Computed values

HSE06 on r²SCAN geometries predicts that an O atom (bonded to 1 In, 1 Ga and 1 Zn; 3.57 Å from the defect) at an O vacancy (charge +2; the missing O was bonded to 2 In and 1 Ga; nearest metals In at 2.6 Å, In at 2.6 Å, Zn at 2.8 Å, In at 2.9 Å and Ga at 3.1 Å) in amorphous InGaZnO4 cooled from the melt at 270 K/ps (remark: such values missed their lab check; a learned potential made the glass) has a C_Q(¹⁷O) of 6.59 MHz.